DFT results

With r²SCAN, we obtain for a pair of substitutional titanium atoms on the Co sublattice of Co [Fm$\bar{3}$m, no. 225] (108-site cell, d = 2.70 Å (sites 2.48 Å apart), 4 host neighbours in common, FM-aligned moments) a Ti magnetic moment of 0.70 μ_B.